Simulation summary

Crystal & Space group & System & observed & Functional & Remark & Net magnetic moment [μB/atom] \\
\hline
CoCu3 & P4/mmm & - & - & DFT (r2SCAN) & - & 0.45 \\
FeSi & F-43m & - & FeSi (phase not stated): saturation moment per atom 0.1 μB (5 K, disordered alloy, per Fe atom, magnetisation measurements) & DFT (PBEsol) & - & 0.50 \\
AgMnVO5 & Pmn21 & - & - & PBE+U & - & 0.38 \\
NbCrP & Pnma & - & - & DFT (PBEsol) & - & 0.47 \\
Sr2MnFeO6 & P4/mmm & +2.25% shear strain between [110] and [001] & - & DFT (PBEsol) & - & 0.66 \\
Mn3Co3GaPb & P4mm & - & - & DFT (r2SCAN) & - & 1.81 \\
RhCo & Pm & - & - & DFT (PBEsol) & - & 0.98 \\
Cr4N3 & I4/mmm & - & - & DFT (PBEsol) & doubtful & 0.22 \\